Computed values

[rev-vdW-DF2//r2SCAN+rVV10] adsorbate-free InAs(001)-β2(2×4), reaction PH3(g) → PH2* + H* (dissociative adsorption; PH2 goes to the In atom and H to the As atom) at a threefold atom at the trench's edge and the dimer atom that it bears (bare In and bare As), 2.96 nm² cell (remark: not checked against measurements): binding energy before reaction (negative if bound) = -0.53 eV, overall reaction energy, from the separated reactants to the product = -0.41 eV
[HSE06-D3(BJ)//r2SCAN+rVV10 with a CCSD(T) cluster correction] Si(100)-(2×1) fully covered by NH2–Si–Si–H dimers, all oriented the same way within the row, etch step (*Si)2(*SiH)Si(NH2) + HCl(g) → (*Si)2(*SiH)SiCl + NH3(g) (HCl replacing NH2), 1.18 nm² cell (remark: not checked against measurements; a proton is already shared or passed in the adsorbed state): binding energy of the reactant to the surface (negative if bound) = -0.72 eV
[r2SCAN+rVV10] hydroxylated monoclinic HfO2 (001) with a bridging OH density of 7.6 nm⁻², reaction O-H* + SiH2(NEt2)2 → O-SiH2(NEt2)* + HNEt2 (first ligand exchange), 1.06 nm² cell (remark: not checked against measurements): initial-state adsorption energy ΔE_ads (negative if energetically favourable) = -1.55 eV, reaction energy from separated reactants to separated products = -0.93 eV, energy of the separated products relative to the separated reactants for the best site identified = -1.27 eV, net energy change for adsorption plus surface reaction, starting from separated reactants and excluding product desorption = -1.52 eV, energy cost of releasing the product molecule from the surface into the gas phase = 0.59 eV
[HSE06-D3(BJ)//r2SCAN+rVV10 with a ωB97M-V cluster correction] Ge(100) 2×1 with both atoms of every dimer bearing one Br, etch step (*Ge)2(*GeBr)GeBr + Br(g) → Ge-Br-Ge, with the radical bridging the two atoms whose bond has parted (Br• breaking the Ge-Ge dimer bond), 1.28 nm² cell (remark: not checked against measurements; its electronic state is in doubt; without the halogen atom's spin-orbit coupling): initial-state adsorption energy E_ads (negative values indicate binding) = -0.19 eV
[rev-vdW-DF2//r2SCAN+rVV10] bare wurtzite ZnO(10-10), reaction SiCl4 → SiCl3* + Cl* (dissociative adsorption), 1.34 nm² cell (remark: not checked against measurements): initial-state adsorption energy ΔE_ads (negative if energetically favourable) = -0.57 eV, ΔE from reactants at infinite separation to product = -2.34 eV, ΔE from isolated reactants to the product in its lowest-energy configuration found = -2.38 eV
[RPBE//r2SCAN+rVV10] β-Si3N4(0001) with NH2 at 6.0 × 10¹⁴ cm⁻² and NH at 6.0 × 10¹⁴ cm⁻², reaction NH2* + H2O2 → OOH* + NH3 (surface group's replacement), 1.50 nm² cell (remark: not checked against measurements): initial-state adsorption energy ΔE_ads (negative if energetically favourable) = -0.23 eV, reaction energy from separated reactants to separated products = -0.38 eV, energy of the separated products relative to the separated reactants for the best site identified = -0.55 eV, net energy change for adsorption plus surface reaction, starting from separated reactants and excluding product desorption = -0.37 eV, energy cost of releasing the product molecule from the surface into the gas phase = -0.01 eV
[r2SCAN+rVV10] α-cristobalite SiO2(101) with a single-silanol density of 4.9 nm⁻², reaction O-SnBr3* + H2O → O-SnBr2(OH)* + HBr (co-reactant's ligand exchange; following O-H* + SnBr4 → O-SnBr3* + HBr; the grafted Sn is bonded to one O of the surface), 1.63 nm² cell (remark: not checked against measurements): initial-state adsorption energy ΔE_ads (negative if energetically favourable) = -1.04 eV, reaction energy from separated reactants to separated products = 0.52 eV, net energy change for adsorption plus surface reaction, starting from separated reactants and excluding product desorption = 0.05 eV, energy cost of releasing the product molecule from the surface into the gas phase = 0.47 eV
[r2SCAN+rVV10] H:Si0.5Ge0.5(100)-2×1 (two H per dimer, one on each atom), reaction Si-H* + SiH2(NEt2)2 → Si-SiH2(NEt2)* + HNEt2 (ligand exchange on a hydrogen-ended surface), 1.22 nm² cell (remark: not checked against measurements; one random arrangement of the alloy): binding energy before reaction (negative if bound) = -0.62 eV, reaction energy from separated reactants to separated products = 0.06 eV
[r2SCAN+rVV10] unpassivated AlN(10-10) surface, etch step *AlBr + HBr(g) → *AlBr-Br + H (on 1 N), where Br is shared with Al (HBr splitting its H-Br bond; once the site has reacted with 1 HBr), 0.93 nm² cell (remark: not checked against measurements): binding energy of the reactant to the surface (negative if bound) = -0.93 eV
[r2SCAN+rVV10] adsorbate-free Co(0001), reaction Cu(acac)2 → Cu(acac)* + acac* (dissociative adsorption), 0.84 nm² cell (remark: not checked against measurements; a bond of the adsorbed molecule has already changed): binding energy before reaction (negative if bound) = -2.45 eV
[r2SCAN+rVV10] amorphous AlOF (a-AlOF), ligand transfer F* + GaCl3 → Cl* + GaFCl2, which hands Cl to a top Al atom (originally bonded to 4 F and 2 O), 1.39 nm² cell (remark: not checked against measurements; one site of one small amorphous model; the starting site has a lower form): initial-state adsorption energy E_ads (negative values indicate binding) = -1.50 eV, reaction energy from the separated reactants to the separated products = 0.68 eV
[r2SCAN+rVV10] rutile TiO2(110), clean surface, reaction H2 → H* + H* (dissociative adsorption), 1.15 nm² cell (remark: not checked against measurements; sensitive to the slab's thickness): binding energy before reaction (negative if bound) = -0.20 eV
[r2SCAN+rVV10] NH-terminated TiN(111) with NH at every N site of the next layer, reaction N-H* + Zr(NMe2)4 → N-Zr(NMe2)3* + HNMe2 (first ligand exchange), 0.93 nm² cell (remark: not checked against measurements): binding energy before reaction (negative if bound) = -0.98 eV, reaction energy from separated reactants to separated products = -1.12 eV, ΔE_rxn from the separated reactants to the separated products, at the most favourable site found = -1.51 eV, E_rxn with the gaseous product still adsorbed, relative to the separated reactants = -1.24 eV, E_des (product) = 0.12 eV